| compound | space group | case | method | remark | result |
|---|---|---|---|---|---|
| amorphous InGaZnO₄ with a low mass density of 4.75 g cm⁻³ | - | O atom (neighbours Ga at 1.94 Å (which has 4 O), Zn at 2.00 Å (4 O), In at 2.17 Å (5 O), In at 2.25 Å (5 O); 1.8 Å from the defect) at an O vacancy (charge +2; the missing O was bonded to 2 In and 1 Ga; nearest metals Ga at 1.7 Å, In at 2.5 Å, In at 2.7 Å, Zn at 3.1 Å and In at 3.4 Å) | r²SCAN | not checked against measurements; a learned potential made the glass; without the cell's charged background, about 0.2 eV higher per unit of positive charge; with the core hole its sign may differ | ΔEB(O 1s, initial state) with respect to the pristine-film O average 0.72 eV; change in the atom's initial-state O 1s binding energy on introducing the defect 0.67 eV |
| gas-phase reaction SnH3(OEt) → SnH4 + MeCHO | - | - | ωB97M-V//PBE0-D3(BJ) | not checked against measurements | reaction enthalpy ΔHr at T = 298 K 73.1 kJ mol⁻¹; ΔGr at 298 K and 1 bar 31 kJ mol⁻¹; ΔGr at 500 K and 1 bar 1 kJ mol⁻¹; ΔGr at 700 K and 1 bar -29 kJ mol⁻¹ |
| amorphous In-Ga-Zn oxide (In:Ga:Zn = 2:1:3) | - | In atom (neighbours O at 2.07, 2.10, 2.20, 2.26 and 2.31 Å; nearest metal Zn at 3.18 Å; 5.22 Å from the defect) at an O vacancy (charge +1; the missing O was bonded to 1 Ga and 3 Zn; nearest metals Ga at 1.8 Å, Zn at 1.9 Å, Zn at 2.4 Å, Zn at 2.4 Å and Zn at 3.3 Å) | LAK on r2SCAN geometries | not checked against measurements; a learned potential made the glass; it may ionize in a larger cell; the isotropic part lacks core polarization; this form is never the stable one in HSE06 | ¹¹⁵In Fermi contact hyperfine coupling 57.6 MHz; principal ¹¹⁵In hyperfine coupling constant of least magnitude 56.3 MHz; intermediate-magnitude principal value of the ¹¹⁵In hyperfine tensor 56.4 MHz; strongest principal hyperfine coupling to the indium-115 nucleus 60.0 MHz |
| a (110) superlattice of rutile TiO2 and ZrO2 | - | 2 and 2 cation planes in turn, stress-free, space group P-1 | r2SCAN+rVV10 | not checked against measurements | ECoN(Zr) 6; maximum Zr displacement from the ideal position 0.10 angstrom; maximum O displacement from the ideal position 0.18 angstrom |
| aqueous reaction of water with Si(NH₂)₂F-NHSiH₃ (a model cluster for silicon nitride) that breaks the Si–N bond with the help of H₂PO₄⁻ | - | 3 further explicit waters, etchant at 1 mol/L, associative path | ωB97M-V/SMD//B3LYP-D4 | this method missed its lab check | ΔGRC relative to isolated reactants (T = 25 °C) 14.6 kJ mol⁻¹; Gibbs free energy change at 25 °C from the separated reactants to transition state 1 (Si-O bond-forming step) 37.9 kJ mol⁻¹; relative Gibbs energy of intermediate 1 (adduct, 25 °C, separated reactants = 0) 24.5 kJ mol⁻¹; Gibbs free energy of the second intermediate (adduct) relative to the separated reactants at 25 °C 14.2 kJ mol⁻¹; ΔG(separated reactants → adduct IM3) at 25 °C -30.8 kJ mol⁻¹; ΔG(isolated reactants → H-transfer TS4) at 25 °C -23.2 kJ mol⁻¹ |
| theta-aluminum oxide | #12 | oxygen–aluminum divacancy, charge 0, spin 1/2, on the Al site with 4 O at a mean 1.77 Å and the O site with 3 Al at a mean 1.83 Å, about Cs symmetry, nucleus: Al with 6 O at 1.88 to 1.96 Å, part of the defect, 3.6 Å from the atom with the most spin | HSE | - | ²⁷Al quadrupolar coupling constant 6.45 MHz; EFG asymmetry parameter η 0.45; Voronoi spin population of the atom 0.000 electrons |
| fluorite-type cobalt disilicide | - | - | r2SCAN+rVV10//rev-vdW-DF2 | not checked against measurements | ΔfG at T = 200 °C within the harmonic approximation -0.420 eV/atom; ΔfG at T = 300 °C within the harmonic approximation -0.419 eV/atom; ΔfG at T = 400 °C within the harmonic approximation -0.418 eV/atom |
| an O vacancy holding one H in amorphous In-Ga-Zn oxide (In:Ga:Zn = 3:1:1) | - | Fermi level at the conduction band minimum, against ½O2 and ½H2 | HSE | a learned potential made the glass; not checked against measurements; some of its traps are shallow in r2SCAN, and may ionise in a larger cell | site-to-site standard deviation of the formation energy in charge state -1 0.66 eV |
| (110) facet of ZnF₂ | - | reaction Zn* + 2 F* + 2 Hhfac(g) → Zn vacancy + Zn(hfac)2(g) + 2 HF(g) at a top Zn atom (originally bonded to 5 F), 1.65 nm² cell | r2SCAN+rVV10 | this method missed its lab check on which materials etch; a structure isn't fully relaxed | overall energy of reaction per atom etched 2.70 eV |
| a-SiO₂ in the dried state (surface concentration of free OH: 1.4/nm²) with Si sites that are strained and exposed | - | reaction GeH4 → GeH3* + H* (opening one of the surface's Si-O bonds), 1.45 nm² cell, gas at 10 Pa | transition-state theory on HSE06-D3(BJ)//r2SCAN+rVV10 | r2SCAN+rVV10 missed its lab check on sticking probabilities; one patch of a glass that a learned potential made; the product can fall back, so it assumes a further step that takes 1 s; the slab has a lower form | base-10 logarithm of the per-site net rate in s⁻¹ at 150 °C, assuming no competing reactions -2.4; base-10 logarithm of the per-site net rate in s⁻¹ at 250 °C, assuming no competing reactions -2.5; base-10 logarithm of the per-site net rate in s⁻¹ at 350 °C, assuming no competing reactions -4.0; base-10 logarithm of the per-site net rate in s⁻¹ at 450 °C, assuming no competing reactions -5.1 |
| baddeleyite-type hafnia | - | C on the O site paired with C on the O site, charge +1, spin 1/2, on the O site with 3 Hf at a mean 2.08 Å and the O site with 3 Hf at a mean 2.08 Å, about C1 symmetry, nucleus: Hf with 6 O at 2.04 to 2.25 Å and 1 C at 2.33 Å, 3.25 Å from the atom with the most spin | DD-PBE0 on HSE06 geometries | hardly checked against measurements for such a metal; the orbital term is left out, and may be large; the isotropic part lacks core polarization | A_iso(¹⁷⁷Hf) 57.0 MHz; ¹⁷⁷Hf anisotropic hyperfine parameter b (A∥ = a + 2b) 4.62 MHz |
| seventh transition state in the aqueous cleavage of the Si-N bond of Si(NH2)2F-NHSiH3 (a cluster model of silicon nitride) by F⁻ | - | 6 further explicit waters, etchant at 1 mol/L, associative path; at this point: H transfer | B3LYP-D4/C-PCM | - | length of the Si–N bond to the leaving group 1.931 angstrom; magnitude of the imaginary vibrational frequency 850 cm⁻¹ |
| C2 adsorbed on Si-terminated TiSi(210) (axes b < c < a) | - | - | r2SCAN+rVV10//rev-vdW-DF2 | the same calculation in rev-vdW-DF2 missed its lab check | formation energy relative to CH₄(g) and H₂(g) 3.87 eV |
| β-silicon nitride | #176 | Se on the N site, on the N site with 3 Si neighbours at a mean 1.74 Å, net spin 0 μB at charge +1 and 1 μB at charge 0, in a metastable form at charge 0 | HSE06 + one-dimensional multiphonon theory | one charge is never the lowest (negative U); from an extrapolated curve; near or past the s-wave limit, so it only shows fast capture; such values missed their lab check badly, and real capture can be far faster | direct multiphonon electron capture cross-section at room temperature, charge state +1 1.8e-12 cm²; direct multiphonon electron capture cross-section at 150 K, charge state +1 3.9e-12 cm²; direct multiphonon electron capture cross-section at 450 K, charge state +1 1.1e-12 cm²; direct multiphonon rate coefficient for electron capture at room temperature into the defect with initial charge q = +1 2.5e-05 cm³/s; activation energy of the electron capture cross-section near 300 K, charge state +1 -0.03 eV |
| surface reaction NH₃_ads → NH₂_ads + H_ads on Mo(110) with 5.3 × 10¹⁴ cm⁻² of preadsorbed Cl | - | 1.12 nm² cell | optB88-vdW//rev-vdW-DF2 | the same calculation in rev-vdW-DF2 missed its lab check on clean surfaces' barriers; the layer rearranges into a higher form than its reference, and a lower one may exist; any barrier to entering the layer is left out | transition-state energy relative to the gas-phase reactant 0.08 eV |
| stack of α-In2Se3-type Ga2Se3 (fourfold side up), α-In2Se3-type Ga2Se3 (fourfold side up) and α-In2Se3-type Ga2Se3 (fourfold side down) (bottom to top) in AcBbA BaCcB CaAbC stacking | - | sites lettered from the bottom, anions in capitals | HSE06 on r2SCAN+rVV10 geometries | not checked against measurements | calculated electronic band gap 0.39 eV |
| a 3-atom Bi cluster on bare θ-TaN(0001), ending in Ta | - | lowest form found, unreacted with the surface | r2SCAN+rVV10 | this method missed its lab check; the program warned about an electronic state; the slab's magnetism may be an artefact | Eb = [n E_adatom/slab − E_cluster/slab − (n − 1) E_slab]/n -0.06 eV; E_(N−1) + E1 − EN (adsorbed clusters and isolated adatom) 0.14 eV; average binding energy per atom of the supported cluster, free-atom reference (positive = bound) 4.62 eV |
| gas-phase reaction SnMeF3 → SnMeF2 + F | - | - | ωB97M(2)//PBE0-D3(BJ) | - | BDE at 298 K 478.9 kJ mol⁻¹ |
| wurtzite gallium(III) nitride | #186 | Fe interstitial, charge +3, spin 5/2, about C3v symmetry, nucleus: N with 4 Ga at 1.96 to 2.02 Å, 2.53 Å from the atom with the most spin, mean of 3 alike | HSE | - | principal component of A(¹⁴N) with the smallest absolute value 1.58 MHz; intermediate-magnitude principal value of the ¹⁴N hyperfine tensor 1.62 MHz; principal ¹⁴N hyperfine coupling constant of largest magnitude 4.72 MHz; core-polarization correction to the ¹⁴N Fermi-contact hyperfine coupling -0.80 MHz |
| Pca2_1 Hf₀.₅Zr₀.₅O₂ (101) slab in vacuum (6 cation layers) | - | polar axis c, Hf and Zr in alternate planes, with 3 H2O taken up on each face and 1 × (H⁺ taken off on the positive face and H⁺ added on the negative face) per 37 Å² cell | one-shot HSE06 on r2SCAN+rVV10 orbitals and geometries | not checked against measurements; sensitive to the arrangement of H; the k-mesh can miss a band edge | electron affinity χ of the positively poled surface, referenced to the bulk conduction band minimum 1.83 eV; electron affinity χ of the negatively poled surface, referenced to the bulk conduction band minimum 0.57 eV |
| the gas-phase dissociative ionization e⁻ + BCl(NH2) → BCl⁺ + NH2 + 2 e⁻ | - | - | r2SCAN-D4//ωB97X-D3(BJ) | not checked against measurements | 0 K thermochemical threshold energy 13.87 eV |
| clean wurtzite ZnO(10-10) surface | - | reaction ZnCl2(TMEDA)* + 2 H* (on O) → Zn vacancy holding 2 H + ZnCl2(TMEDA)(g) (TMEDA = tetramethylethylenediamine) at a top Zn atom (originally bonded to 3 O), 1.34 nm² cell | rev-vdW-DF2//r2SCAN+rVV10 | not checked against measurements; a state may be metastable | energy cost of releasing the etch product from the surface into the gas phase 2.56 eV |
| initially bare rutile TiO2(110), after replacing 2.6 O per nm² by 2 Br each | - | 1.15 nm² cell | r2SCAN+rVV10 | a rebuilt layer, which a real surface needn't reach; sensitive to the slab's thickness | E_HOMO of the slab's top half (vs. vacuum level) -7.45 eV; conduction band minimum of the slab's upper half relative to vacuum -5.86 eV |
| gaseous YS | - | name: yttrium monosulfide | ωB97X-D3(BJ) | - | net Hirshfeld charge on the Y atom 0.56 e; net Hirshfeld charge on the S atom -0.56 e; Hirshfeld spin population on the Y atom 0.98; Hirshfeld spin population on the S atom 0.02 |
| wurtzite GaN alloyed with Zn and Ti at 12.5% and 12.5% of the cation sites, respectively | - | stress-free, one quasi-random Ga36Zn6Ti6N48 cell, single domain | r2SCAN+rVV10 | - | e33^clamped-ion -0.97 C/m²; ion-relaxation contribution to e33 1.95 C/m²; unrelaxed-ion elastic constant C33 427 GPa |
| perovskite (SrTiO₃)_4 cell with 2 H inserted interstitially and 1 of the Sr sites left empty | - | lowest arrangement found, stress-free, space group Cm | DD-PBE0 on r2SCAN+rVV10 geometries | not checked against measurements | calculated electronic band gap 3.84 eV |
| (OH + H)/GaAs(110) (one Ga-OH bond per top Ga, one As-H bond per top As) | - | surface O atom (bonded to Ga, and to Si of the adsorbate; 0.1 Å below the adsorbate-free surface's top heavy atom) beside the adsorbed product of the step O-H* + SiMe3(NMe2) → O-SiMe3* + HNMe2, coverage 0.74 per nm² | HSE06 ΔSCF on r2SCAN+rVV10 geometries | its lab check passed, but had no case like this; the surface is metastable, as it has a lower form; the product may have lower forms | EB(O 1s) (adsorbate-free surface E_vac = 0, calibrated to one experimental line) 534.92 eV |
| CoSi(100) slab with one N atom substituted at the Co site 0.9 Å below its Co/Si-terminated surface | - | N relaxes off the site | rev-vdW-DF2 | metastable, as the impurity lies over 1 eV lower away from the site | perpendicular height of nitrogen measured from the outermost atoms of the clean surface -0.68 angstrom; shift of N from its lattice site 1.08 angstrom; r(N–nearest Si) 1.79 angstrom; r(N–nearest Co) 2.18 angstrom; net charge on nitrogen (Bader partitioning) -1.94 e; maximum host-atom displacement Δr_max 0.47 angstrom |
| gas-phase DEA pathway of HfCl₄(C₂H₄) with HfCl₄⁻ as the ionic fragment and C₂H₄ as the neutral fragment | - | - | B2GP-PLYP-D3(BJ)//ωB97X-D3(BJ) | not checked against measurements | 0 K thermochemical threshold energy -0.84 eV |
| cyclo-[CH₂CH₂CH₂CHCH] on Si-terminated NbSi₂(10-12) | - | - | RPBE//rev-vdW-DF2 | the same calculation in rev-vdW-DF2 missed its lab check | binding energy to the surface (negative if bound) -0.06 eV; formation energy relative to CH₄(g) and H₂(g) 5.32 eV |
| otherwise clean Si(001)-2×1, calculated in a cell of four dimers | - | reaction H* + H* → H2(g) (recombinative desorption) at the two atoms of one dimer (Si-H and Si-H), 1.18 nm² cell | r2SCAN+rVV10 | - | zero-point energy correction to the activation energy -0.10 eV; change in the reaction energy on including ZPE, with the products fully separated -0.16 eV |
| gas-phase EI fragmentation WBr₃ + e⁻ → [WBr₂]⁺ + Br + 2e⁻ | - | - | r2SCAN-D4//ωB97X-D3(BJ) | not checked against measurements | 0 K thermochemical threshold energy 11.65 eV |